First-principles data

1. tetragonal La8Si5Bi (I-4, #82): DFT-r2SCAN imaginary part of the interband dielectric function at 3 eV 14, imaginary part of the interband dielectric function at 5 eV 8.0